Calculated properties

## Zr4TiC5 [I4/mmm], (110) surface, 9.2 Å film
r2SCAN+SOC results
surface energy γ: 1.6 J/m2

## HgGeS(11-20) slab [P3m1], 5.3 Å slab
r2SCAN+SOC results
remark: doubtful: it includes the strain energy of another functional's geometry
surface energy γ: 0.3 J/m2

## NiSeS(001) slab [P213], 8.5 Å slab
MACE-MPA-0 (machine-learned potential) results
surface energy γ: 0.2 J/m2

## MgZrCo2(110) slab [Fm-3m], 4.3 Å slab
HSE06 results
remark: doubtful: it includes the strain energy of another functional's geometry
surface energy γ: 2.0 J/m2

## Sc2ZrO(100) slab [Cmmm], 9.5 Å slab
PBEsol results
surface energy γ: 1.4 J/m2

## Sr2Ti2Bi2OF2 [I4/mmm], (100) surface, 6.1 Å film
BEEF-vdW results
remark: doubtful: it includes the strain energy of another functional's geometry
surface energy γ: 0.8 J/m2

## NiPtO3(11-20) slab [R-3], 5.1 Å slab
AM05 results
remark: not the ground state; doubtful: it includes the strain energy of another functional's geometry
surface energy γ: 1.3 J/m2

## FrCuAs(010) slab [C2/m], 8.3 Å slab
HSE06 results
remark: doubtful: it includes the strain energy of another functional's geometry
surface energy γ: 0.6 J/m2

## BiAsSe [Pnma], (110) surface, 3.5 Å film
r2SCAN+D3(BJ)-ATM+SOC results
remark: doubtful: it includes the strain energy of another functional's geometry
surface energy γ: 0.4 J/m2

## RbMgAgTe2(100) slab [I-4m2], 6.7 Å slab
PBEsol results
surface energy γ: 0.5 J/m2

## SrCaAg2As2(11-20) slab [P-3m1], 11.1 Å slab
PET-OMAD-S (machine-learned potential) results
surface energy γ: 0.8 J/m2

## NaAsS2 [C2/c], (001) surface, 8.2 Å film
HSE12 results
remark: doubtful: it includes the strain energy of another functional's geometry
surface energy γ: 0.1 J/m2